r²SCAN on HSE06 geometries predicts that a lutetium–yttrium defect pair (Lu_Hf–Y_Hf) in m-hafnia (charge -1, spin 1/2, about C1 symmetry, nucleus: Hf with 7 O at 2.04 to 2.26 Å, 3.91 Å from the atom with the most spin) (remark: this charge is never the stable one; the isotropic part lacks core polarization) has an isotropic component of the ¹⁷⁷Hf hyperfine tensor of -3.76 MHz and an axial part (A∥ − A_iso)/2 of the ¹⁷⁷Hf hyperfine tensor of -0.07 MHz.